Crystal  System  Theory  Remark  Result
MgZnO2 (Pmc21) with Sn replacing 6.25% of the Zn atoms, i.e. 1.3×10²¹ Sn atoms per cm³  ordered alloy, neutral dopants in a periodic supercell, undoped r2SCAN lattice parameters, without SOC  LAK on r²SCAN geometries  not checked against measurements  calculated mean energy of the impurity band in the gap (above the valence band edge) 1.71 eV; calculated bottom of the impurity band in the gap (above the valence band edge) 1.50 eV; calculated top of the impurity band in the gap (above the valence band edge) 1.77 eV; filling of the impurity band in the gap 100 %; share on Sn of the impurity band in the gap 28 %; share on Sn's neighbors of the impurity band in the gap 51 %
S-doped 4H-SiC (P6₃mc, 1.56% of Si sites substituted, 7.6×10²⁰ cm⁻³)  dopants neutral and periodically repeated, site with 4 C nearest neighbours (hexagonal), cell held at the undoped r2SCAN lattice, Wyckoff site symmetry m, SOC off  HSE06 on r²SCAN geometries  not checked against measurements; another form is close in energy, and other methods may prefer it  calculated mean energy of the impurity band in the gap (above the valence band edge) 1.22 eV; calculated bottom of the impurity band in the gap (above the valence band edge) 1.11 eV; calculated top of the impurity band in the gap (above the valence band edge) 1.31 eV; filling of the impurity band in the gap 100 %; share on S of the impurity band in the gap 22 %; share on S's neighbors of the impurity band in the gap 40 %